Simulation summary

| Crystal | Space group | Functional | Result |
|---|---|---|---|
| Na₂Ag₂HfSe₄ | C2/m, monoclinic | DFT (r2SCAN) | main component V_zz of the EFG tensor at Hf -9.40 ×10²¹ V/m²; η_Q(Hf) 0.93; Hf quadrupolar coupling magnitude 766 MHz; highest-frequency Hf NQR line 149 MHz |
| La₃AtO₇ | Cmcm, orthorhombic | r2SCAN shifted to the HSE06 gap | refractive index along the a axis at 589 nm 2.29; b-axis refractive index at 589 nm 2.28; index of refraction along c at a wavelength of 589 nm 2.28 |
| Ir₅Sn₆Bi | I4mm, tetragonal | DFT (r2SCAN) | per-atom electron population of the occupied Ir(5d) states 8.2; E_F-referenced center of mass of the occupied Ir 5d partial DOS -3.13 eV; per-atom electron population of the occupied Sn(5s) states 1.4; E_F-referenced center of mass of the occupied Sn 5s partial DOS -8.17 eV; per-atom electron population of the occupied Sn(5p) states 2.5; E_F-referenced center of mass of the occupied Sn 5p partial DOS -4.28 eV |
| C10H12Br4O | P21 | r2SCAN+rVV10 | atomic volume 12 A^3/atom |
| SrCaCuGe₂Si | Fmmm, orthorhombic | DFT (r2SCAN) | average interband contribution to Im(ε) in the 800–2500 nm range 14 |
| Ti₄MnFe₃ | P4/mmm, tetragonal | DFT (r2SCAN) | per-atom electron population of the occupied Ti(3d) states 2.9; E_F-referenced center of mass of the occupied Ti 3d partial DOS -2.15 eV; per-atom electron population of the occupied Mn(3d) states 6.0; E_F-referenced center of mass of the occupied Mn 3d partial DOS -1.71 eV; per-atom electron population of the occupied Fe(3d) states 7.0; E_F-referenced center of mass of the occupied Fe 3d partial DOS -1.86 eV |
| Ba₃Al₂PuO₈ | P3̄m1, trigonal | r2SCAN+U | average volume of barium atoms by Bader partitioning 24.2 Å³; average volume of aluminum atoms by Bader partitioning 3.6 Å³; average volume of plutonium atoms by Bader partitioning 15.4 Å³; average volume of oxygen atoms by Bader partitioning 16.2 Å³ |
| Ce3(BO3)2Cl3 | P63/m | r2SCAN+U | cerium site moment 0.95 μB |
| RbAgMoCl₆ | P312, trigonal | r2SCAN+U+rVV10 | magnetic moment per atom 0.2 μB/atom |
| MnNbO₄ | C2/m, monoclinic | r2SCAN+U | average volume of manganese atoms by Bader partitioning 8.1 Å³; average volume of niobium atoms by Bader partitioning 9.7 Å³; average volume of oxygen atoms by Bader partitioning 14.6 Å³ |
| Na₅MnO₄ | Pmn2₁, orthorhombic | r2SCAN+U | effective mass of electrons 9.90 m_e |
| Ca₂Mn₂O₂SeS | Cm, monoclinic | DFT (r2SCAN) | hull distance 0.0 meV per atom; E_coh 4.88 eV atom⁻¹; ρ 3.68 g/cm3 |